DFT results

Within DFT-PBEsol, a (001)-oriented HfZrBi surface (Pnma, #62) (14.2 Å film) is found to have a density of states N(E) averaged over approximately EF ± 0.2 eV of 0.955 states/eV per atom.
The (110) surface of Sc2RhZn (P4/mmm) (9.1 Å film) was studied in DFT-r2SCAN, where its density of states N(E) averaged over approximately EF ± 0.2 eV equals 0.725 states/eV per atom.
a (101)-oriented ZrV2Ga4 surface (I4/mmm, #139) (12.0 Å film) was studied in OFR2, where its density of states N(E) averaged over approximately EF ± 0.2 eV equals 0.644 states/eV per atom.
a (010)-oriented AuCuSn3 surface (P-1, #2) (13.8 Å film) was studied in DFT-PBEsol, where its density of states N(E) averaged over approximately EF ± 0.2 eV equals 0.453 states/eV per atom.